compound, case, theory, remark, result
"O_i at the Σ17 (1 -5 5)/(-7 -1 1) asymmetric GB of bcc Mo, 61.9° misorientation", "site ranked 13 of 60 from the most stable by a learned potential, 0.71 solute atoms per nm²", r2SCAN + Landauer transport, this method missed its lab check on pure metals' clean boundaries, specific resistance added to the clean boundary's 0.050 fΩ m²; specific resistance 1.00 fΩ m²; mean electron reflection probability (incident from the (1 -5 5) grain) 53.4 %; mean electron reflection probability (incident from the (-7 -1 1) grain) 55.9 %; Landauer conductance per area 0.5454 ×10¹⁵ S/m²
"W(110) surface reaction step AlH3Cl(s) + WCl4(s) → WHCl4(s) + AlH2Cl(s), with (s) denoting an adsorbed surface species", -, harmonic transition-state theory on r2SCAN+rVV10//rev-vdW-DF2, "the same calculation in rev-vdW-DF2 missed its lab check on barriers; only an estimate, as no saddle converged", "log10 of the forward rate constant in s⁻¹ (200 °C, per site at unit coverages) 5.4; log10 of the forward rate constant in s⁻¹ (300 °C, per site at unit coverages) 6.7; log10 of the forward rate constant in s⁻¹ (400 °C, per site at unit coverages) 7.7; log10 of the backward rate constant in s⁻¹ (300 °C, per site at unit coverages) 7.6"
bare Ru(0001), "reaction HfCp(NMe2)3 → Hf(C5H5)(NMe2)2* + NMe2* (HfCp(NMe2)3 = (cyclopentadienyl)tris(dimethylamido)hafnium) at a full inhibitor layer of butylphosphonic acid (bound by BuPO3H2 → PC4H10O3* + ½ H2; 5.7 per nm²), 1.57 nm² cell", optB88-vdW//r2SCAN+rVV10, "not checked against measurements; a surface atom is drawn up, over an unknown barrier; the reference layer relaxed to a lower form; the top may be a constrained point on the way into the layer", "transition-state energy (relative to the separated reactants) 5.62 eV; shift of the transition-state energy by the inhibitor (inhibited less uninhibited surface, each at its best site) 7.33 eV"
isolated system of one neutral fluorine atom and one neutral niobium atom, "lowest electronic state found, relative to the separate atoms", scalar-relativistic Hartree-Fock, not checked against measurements, interaction energy (1.1 Å apart) 28.17 eV; interaction energy (1.2 Å apart) 16.02 eV; interaction energy (1.3 Å apart) 8.196 eV; interaction energy (1.4 Å apart) 3.199 eV; interaction energy (1.5 Å apart) -0.079 eV; interaction energy (1.6 Å apart) -2.116 eV